Simulation summary

CrWO4 (P-1) | optPBE-vdW | net magnetic moment μ: 0.5 μB/atom
ZrPt2Se6 (C2/m) | r²SCAN+D3(BJ) | reciprocal of the direction-averaged inverse hole effective mass: 0.615 m_e
Pb4GeS2Se3 (R-3m) | HSE06 | computed minimum direct band gap: 0.682 eV | Voigt–Reuss–Hill shear modulus: 33.68 GPa | E_VRH: 84.02 GPa | single-crystal elastic constant C11: 96.70 GPa | single-crystal elastic constant C12: 27.13 GPa | single-crystal elastic constant C13: 41.08 GPa
YLuTa2N4O2 (Fmm2) | mBEEF | electron effective mass m*: 0.45 m_e
Mn3Pt12Cu intermetallic (P4/mmm) | r2SCAN | polycrystalline transverse sound velocity: 2.224 km/s | elastic-constant Debye temperature T_D: 302.4 K
AgAuNiSn (P3m1), at 10 GPa | rSCAN | computed E_gap: 0.0 eV
VFeCoGa intermetallic (P4/nmm) | MACE-MPA-0 (machine-learned potential) | energy relative to the F-43m ordering: -24.65 meV atom⁻¹
Ag4Pt3 (Imm2) | PBEsol | density: 15.28 g/cc | average nearest-neighbor distance: 2.769 Å | lattice parameter along the a axis: 2.777 Å | cell length b: 4.050 Å | c: 19.65 Å | average of the 12 shortest interatomic distances from the Ag site: 2.821 Å
Au2PSe (R-3m) | PET-MAD-S 1.6 (machine-learned potential) | mean atomic volume: 19 Å3/atom
C15H10Se2 (P-1) | rVV10 | formation enthalpy: 0.0 eV atom⁻¹
Sb3AsSe3 (R-3m), same cell size and shape as Sb3AsTe3 | SCAN+rVV10 | density of states N(E) averaged over approximately E_F ± 0.4 eV: 0.155 states/eV per atom
Ta3VMoC5 (Cm) | HSE06 | formation enthalpy: -0.5 eV atom⁻¹
cobalt nitride Co6N (P-31m) | MACE-MPA-0 (machine-learned potential) | Voigt–Reuss–Hill shear modulus: 88.38 GPa | E_VRH: 228.1 GPa | single-crystal elastic constant C11: 311.1 GPa | single-crystal elastic constant C12: 126.8 GPa | single-crystal elastic constant C13: 108.8 GPa | single-crystal elastic constant C33: 320.5 GPa
epsilon-FeSi (P213), -3% biaxial strain in the (110) plane | HSE06 | optical absorption threshold at 10 per micron: 2.255 eV | reflectance at 589 nm: 39.47 % | n at 589 nm: 4.348 | extinction coefficient at 589 nm: 0.358 | n at 193 nm: 2.962 | extinction coefficient at 193 nm: 1.997
Mg2TiSiN4 (Pmc21) | TM | energy relative to the Pmn21 ordering: -14.68 meV atom⁻¹
Ta5Ge2C3 (R-3m) | PET-OMAD-S (machine-learned potential) | lowest zone-center optical phonon frequency (negative if imaginary): 64.09 1/cm
MgGa2SiN4 (I-42m) | TASK | reciprocal of the direction-averaged inverse hole effective mass: 0.980 m_e
La3Ag3Bi4 (I-43d) | r2SCAN | density: 9.275 g/cc | average nearest-neighbor distance: 2.997 Å | lattice parameter along the a axis: 10.41 Å | average of the 8 shortest interatomic distances from the Ag site: 3.052 Å
Ag4IrCu3 (C2/m) | SevenNet-0 (machine-learned potential) | mean atomic volume: 16 Å3/atom
tantalum niobium chromium nitride TaNb2Cr2N5 (Imm2), P = 10 GPa | HISS | computed E_gap: 0.0 eV
LaCoNb2O7Br (P4/mmm) | LAK | net magnetic moment μ: 0.2 μB/atom
Mo5Ni2 intermetallic (C2/m), P = 9 GPa | r2SCAN | density of states N(E) averaged over approximately E_F ± 0.2 eV: 0.756 states/eV per atom
titanium platinum nickel germanide Ti5Pt3Ni2Ge5 (C2) | HSE12 | computed minimum direct band gap: 1.403 eV
TiMo4Co (C2/m) | r2SCAN | density of states N(E) averaged over approximately E_F ± 0.2 eV: 0.765 states/eV per atom | spin polarization near E_F: 15.86 % | largest atomic spin magnetic moment: 1.781 μ_B